Calculated properties

Within DFT-LDA, CaIn in No. 221 (same cell size and shape as CaLi) is found to have a single-crystal elastic constant C44 of 30.29 GPa, a polycrystalline longitudinal sound velocity of 3.339 km/s, a transverse elastic wave velocity in the polycrystal of 1.972 km/s and a Debye temperature derived from elastic moduli of 212.2 K.

PbSbAsO6 in No. 149 (same cell size and shape as BaSbAsO6) was studied in DFT (PBEsol), where its electron band mass equals 0.33 m_e.